Calculated properties

At the r2SCAN-L level, Ag2GaS3(0 1 0) (Cc, monoclinic) (12.0 Å film) shows an electronic density of states near the Fermi level (within about 0.2 eV) of 0.708 states/eV per atom.
At the DFT-PBEsol level, an Ag_Ti center in Cr2Ti (Fd-3m, cubic) (25% Ag) shows an electronic density of states near the Fermi level (within about 0.4 eV) of 1.040 states/eV per atom.